Simulation summary

| Formula | Functional | Remark | log10 of the first-order rate coefficient at the high-pressure limit, in s⁻¹, at 200 °C | log10 of the first-order rate coefficient at the high-pressure limit, in s⁻¹, at 300 °C | log10 of the first-order rate coefficient at the high-pressure limit, in s⁻¹, at 400 °C |
|---|---|---|---|---|---|
| gas-phase reaction TaF4(OEt) → TaF4(OH) + C2H4 | transition-state theory on PBE0-D3(BJ) | not checked against measurements | -11.3 | -7.0 | -3.9 |